Simulation summary

Task: estimate the DFT (r2SCAN) result for Al1 Ga2 N4 Sc1 [Cmmm] ((010) biaxial strain, ε_∥ = +3%, ε_⊥ = 0).
Answer: mean distance to the closest neighbouring atom 2.094 Å, shortest Ga–X distance (X in the first shell) 2.120 Å and maximum first-shell bond length around gallium 2.200 Å

Task: estimate the r2SCAN+D3(BJ) result for In2Bi2Se5 [P-3m1] (-4.5% biaxial strain in the (0001) plane, other dimensions held).
Answer: mean distance to the closest neighbouring atom 2.814 Å, shortest Bi–X distance (X in the first shell) 2.798 Å and maximum first-shell bond length around bismuth 3.041 Å

Task: estimate the DFT-PBEsol result for Al1 Br4 Cu1 [I-4] (using the CuAlCl4 cell parameters).
Answer: mean distance to the closest neighbouring atom 2.321 Å and mean bond length between the Br site and its 2 nearest neighbours 2.348 Å

Q: What does DFT (r2SCAN) give for Be1 Se2 Zn1 [R3m] (uniaxially strained by +3% along [0001], zero transverse strain)?
A: The mean distance to the closest neighbouring atom is 2.322 Å, the shortest Zn–X distance (X in the first shell) is 2.422 Å and the maximum first-shell bond length around zinc is 2.487 Å.

Q: What does hybrid DFT (HSE06) give for As1 Ca2 Li1 O1 [P4/mmm] (using the LiCa2PO cell parameters)?
A: The mean distance to the closest neighbouring atom is 2.338 Å and the mean bond length between the As site and its 12 nearest neighbours is 3.135 Å.

Task: estimate the DFT (r2SCAN) result for LaY2TiO [P4/mmm] (on the lattice of LaY2ZrO).
Answer: mean distance to the closest neighbouring atom 2.621 Å and mean bond length between the Ti site and its 12 nearest neighbours 3.487 Å

Q: What does DFT (r2SCAN) give for I6 Sn1 Tl1 Y1 [P312] (using the YTlGeI6 cell parameters)?
A: The mean distance to the closest neighbouring atom is 3.079 Å and the mean bond length between the Sn site and its 6 nearest neighbours is 3.136 Å.

Q: What does DFT (r2SCAN) give for CuHg2GaS4 [I-4] (on the lattice of CuHg2GaSe4)?
A: The mean distance to the closest neighbouring atom is 2.470 Å and the mean bond length between the S site and its 4 nearest neighbours is 2.554 Å.